DFT results

Ag2 Cr1 Ge8 Te11 [No. 1] by DFT (r2SCAN) => rigidity modulus 18 GPa, Young's modulus E 45 GPa
Al2 Ca1 O6 Si1 [No. 2] by DFT (r2SCAN) => rigidity modulus 83 GPa, Young's modulus E 209 GPa
LiCu3 [P63/mmc] by DFT (PBEsol) => rigidity modulus 47 GPa, Young's modulus E 123 GPa
Co2 Si1 Ti1 [No. 123] by DFT (r2SCAN) => rigidity modulus 91 GPa, Young's modulus E 236 GPa
NaCdAlF6 [P6322] by r2SCAN+rVV10 => rigidity modulus 31 GPa, Young's modulus E 82 GPa
Fe1 Rh3 [No. 221] by DFT (r2SCAN) => rigidity modulus 124 GPa, Young's modulus E 319 GPa
Al2AsP [Pna21] by r2SCAN+rVV10 => rigidity modulus 46 GPa, Young's modulus E 117 GPa
Pd5 Sb1 [No. 65] by DFT (r2SCAN) => rigidity modulus 43 GPa, Young's modulus E 120 GPa
ZrMnP [Pnma] by DFT (r2SCAN) => rigidity modulus 111 GPa, Young's modulus E 271 GPa
Cu2 Pb13 Pd11 Zr13 [No. 1] by DFT (r2SCAN) => rigidity modulus 51 GPa, Young's modulus E 134 GPa
PbCd2Zn4In8Se20 [P1] by r2SCAN+rVV10 => rigidity modulus 18 GPa, Young's modulus E 47 GPa
CaCd2BeTe4 [I-4] by r2SCAN+rVV10 => rigidity modulus 10 GPa, Young's modulus E 28 GPa
C2 Hf3 Sn2 [No. 164] by DFT (r2SCAN) => rigidity modulus 88 GPa, Young's modulus E 218 GPa
Hf21 Se6 Te8 [No. 44] by r2SCAN+rVV10 => rigidity modulus 46 GPa, Young's modulus E 110 GPa
Ca7 Hf6 Mn1 N14 [No. 148] by DFT (r2SCAN) => rigidity modulus 137 GPa, Young's modulus E 328 GPa
Mo1 N1 Zr1 [No. 129] by r2SCAN+rVV10 => rigidity modulus 148 GPa, Young's modulus E 374 GPa